PET-OMat-S (machine-learned potential) run on SiO2 (silicon(IV) oxide) in No. 141, (100)-oriented surface, 5.3 Å thick film finished: surface energy = 1.2 J/m² [experiment: SiO2 (phase not stated): mean surface energy = 0.287 J/m²]
SevenNet-0 (machine-learned potential) run on wurtzite cadmium monoxide, (11-20)-oriented surface, 7.3 Å thick film finished: surface energy = 0.6 J/m² [experiment: CdO (Fm-3m): mean surface energy = 0.5 J/m² (rough surface enthalpy from heat of dissolution of powder, heat of solution calorimetry)]